Compound	Space group	System	Method	Remark	ΔE_sub [eV]
Mg3Nb6O11	P-3m1	Mo(Nb) center, 1 of 12 replaced	r2SCAN+D3(BJ)-ATM	-	1.5
In6AlP7	C2	Pb(In) center (site 3 of 3), 1 of 12 replaced	GGA-PBEsol	doubtful: it relaxed to a cell whose proportions differ from the given one's by over 8%	1.5
Y8Ge3TeSe4	R-3m	I(Se) center (site 1 of 2), 1 of 8 replaced	r2SCAN+SOC	doubtful: it includes the strain energy of another functional's geometry	2.8
YSc7	Fm-3m	Zr substituting for Y, 1 in 4	r²SCAN	-	-0.3
Ga4Al2P3Sb3	P3m1	Zn(Ga) center (site 4 of 4), 1 of 12 replaced	LDA	doubtful: it includes the strain energy of another functional's geometry	0.1
Zr4Co7Ge6	Im-3m	Sb(Ge) center, 1 of 12 replaced	PET-OMat-S (machine-learned potential)	-	0.9
RhPd2Cu9	P4/mmm	Pt(Pd) center, 1 of 8 replaced	r²SCAN	-	-0.2
ordered Sn0.75Ge0.25S0.25Se1.75	P3m1	Br(Se) center (site 6 of 7), 1 of 21 replaced	rev-vdW-DF2	-	-0.8
CsTi5Se8	C2/m	Bi(Se) center (site 3 of 4), 1 of 16 replaced	r²SCAN	-	2.6
orthorhombic MgSiN2	Pna21	B substituting for Si, 1 in 8	LDA	doubtful: it includes the strain energy of another functional's geometry	3.7
Ca2CuGa3Al4	C222	Hg(Ga) center (5-fold site), 1 of 9 replaced	r2SCAN+SOC	doubtful: it includes the strain energy of another functional's geometry	-0.1
Ti5Te4	I4/m	Hf(Ti) center (7-fold site), 1 of 15 replaced	HSE	doubtful: it includes the strain energy of another functional's geometry	0.1
AuAl	Cmcm	Ga(Al) center, 1 of 12 replaced	r²SCAN	-	0.5
Fe3PtPdNi3	P4mm	Co substituting for Pd, 1 in 4	GGA-PBEsol	-	0.0
ordered Ga2.5Al0.5NAs2	Cm	C(N) center (site 1 of 2), 1 of 6 replaced	r²SCAN	-	1.6
Sc2TiZnN	P2/m	Ga(Zn) center, 1 of 6 replaced	HSE	-	-0.9
Y2MnAuC	P4/mmm	B(C) center, 1 of 6 replaced	GGA-PBEsol	-	1.3
HfPdSn	P6_3mc	Zr(Hf) center, 1 of 12 replaced	MACE-MPA-0 (machine-learned potential)	-	-0.3
wurtz-stannite AgCd2GaS4	-	Ni(Ga) center, 1 of 4 replaced	optB88-vdW	doubtful: it includes the strain energy of another functional's geometry	2.2
Rb2AcLaS4	P2/m	Sb(S) center (next to 2 Ac, 1 La and 3 Rb), 1 of 16 replaced	GGA-PBEsol	-	3.9
9R-BaRuO3	R-3m	F substituting for O (site 2 of 2), 1 in 18	GGA-PBEsol	-	-0.7
CaZrTi2O7	C2	N(O) center (site 3 of 4), 1 of 21 replaced	HSE	-	5.5
WPt6Cu	P4/mmm	Co(Pt) center (next to 4 Cu and 8 Pt), 1 of 24 replaced	PET-OMat-S (machine-learned potential)	-	0.5
ordered ScSe0.5S0.5	P6_3/mmc	P(Se) center, 1 of 8 replaced	r²SCAN	-	0.3